Computed values

According to DFT (r2SCAN), Au₅Sn (P1̄) has an interband ε2 (0.5 eV) of 70, an interband ε2 (0.75 eV) of 58, an interband ε2 (1 eV) of 46, an interband ε2 (1.25 eV) of 30, an interband ε2 (1.5 eV) of 22 and an interband ε2 (2 eV) of 12. At the DFT (r2SCAN) level, Mg4NiIn (C2/c) shows an interband ε2 (3 eV) of 9.3 and an interband ε2 (5 eV) of 2.1. At the DFT (r2SCAN) level, NbCo₂Zn (Fm3̄m) shows an interband ε2 (0.5 eV) of 16, an interband ε2 (0.75 eV) of 15, an interband ε2 (1 eV) of 19, an interband ε2 (1.25 eV) of 22, an interband ε2 (1.5 eV) of 24 and an interband ε2 (2 eV) of 30. According to DFT (r2SCAN), Hf₂NbRh (P4/mmm) has an interband ε2 (0.5 eV) of 74, an interband ε2 (0.75 eV) of 60, an interband ε2 (1 eV) of 46, an interband ε2 (1.25 eV) of 38, an interband ε2 (1.5 eV) of 32 and an interband ε2 (2 eV) of 20. According to DFT (r2SCAN), TiCo4In (F-43m) has an interband ε2 (0.5 eV) of 64, an interband ε2 (0.75 eV) of 47, an interband ε2 (1 eV) of 52, an interband ε2 (1.25 eV) of 52, an interband ε2 (1.5 eV) of 34 and an interband ε2 (2 eV) of 26. At the DFT (r2SCAN) level, Zr₃Cu₄Zn₄ (C2/m) shows an interband ε2 (0.5 eV) of 84, an interband ε2 (0.75 eV) of 47, an interband ε2 (1 eV) of 34, an interband ε2 (1.25 eV) of 27, an interband ε2 (1.5 eV) of 22 and an interband ε2 (2 eV) of 16. According to DFT (r2SCAN), NdNi₂Sb₂ (I4/mmm) has an interband ε2 (3 eV) of 11 and an interband ε2 (5 eV) of 10. According to DFT (r2SCAN), Ag4Au4In3 (Immm) has an interband ε2 (0.5 eV) of 136, an interband ε2 (0.75 eV) of 52, an interband ε2 (1 eV) of 28, an interband ε2 (1.25 eV) of 20, an interband ε2 (1.5 eV) of 16 and an interband ε2 (2 eV) of 7.1. At the DFT (r2SCAN) level, MnCuZn4 (P4/mmm) shows an interband ε2 (3 eV) of 17 and an interband ε2 (5 eV) of 5.8. At the DFT (r2SCAN) level, Sr₂YbReO₆ (Fm3̄m) shows an interband ε2 (0.5 eV) of 13, an interband ε2 (0.75 eV) of 8.1, an interband ε2 (1 eV) of 3.5, an interband ε2 (1.25 eV) of 0.54, an interband ε2 (1.5 eV) of 0.71 and an interband ε2 (2 eV) of 1.0. At the DFT (r2SCAN) level, BaPd₃Al₂ (P6/mmm) shows an interband ε2 (0.5 eV) of 37, an interband ε2 (0.75 eV) of 33, an interband ε2 (1 eV) of 27, an interband ε2 (1.25 eV) of 39, an interband ε2 (1.5 eV) of 20 and an interband ε2 (2 eV) of 11. At the DFT (r2SCAN) level, MgTi3 (P-6m2) shows an interband ε2 (3 eV) of 16 and an interband ε2 (5 eV) of 5.6. According to DFT (r2SCAN), BaPt₂Ga₄ (Immm) has an interband ε2 (0.5 eV) of 67, an interband ε2 (0.75 eV) of 45, an interband ε2 (1 eV) of 27, an interband ε2 (1.25 eV) of 25, an interband ε2 (1.5 eV) of 21 and an interband ε2 (2 eV) of 13. At the DFT (r2SCAN) level, Hf₂Pt₃ (I4/mmm) shows an interband ε2 (0.5 eV) of 32, an interband ε2 (0.75 eV) of 22, an interband ε2 (1 eV) of 17, an interband ε2 (1.25 eV) of 22, an interband ε2 (1.5 eV) of 12 and an interband ε2 (2 eV) of 6.4. According to DFT (r2SCAN), ScFe3Ge2 (P63/mmc) has an interband ε2 (0.5 eV) of 56, an interband ε2 (0.75 eV) of 39, an interband ε2 (1 eV) of 28, an interband ε2 (1.25 eV) of 28, an interband ε2 (1.5 eV) of 24 and an interband ε2 (2 eV) of 20. At the r²SCAN+rVV10 level, BaPdPtBi₂ (P2₁/m) shows an interband ε2 (0.5 eV) of 69, an interband ε2 (0.75 eV) of 41, an interband ε2 (1 eV) of 26, an interband ε2 (1.25 eV) of 17, an interband ε2 (1.5 eV) of 13 and an interband ε2 (2 eV) of 12.